Compound; Symmetry; Functional; Volume [Å³/atom]
PdIrTi6; P-6m2; DFT-PBE; 16.2
GaSb (gallium antimonide); I-4m2; DFT-PBEsol; 22.7